{"formula": "NbWRu6Si4", "sg": "I4/mmm", "case": "at 6 GPa", "xc": "rev-vdW-DF2", "DOS near EF (about ±0.4 eV) [states/eV per atom]": 0.497}